* CoGaCrO4 (Imma): r2SCAN meta-GGA calculated band gap E_g 1.69 eV
* Cd3 Li5 Mg2 P5 (I-4m2): HSE06 hybrid DFT calculated band gap E_g 2.02 eV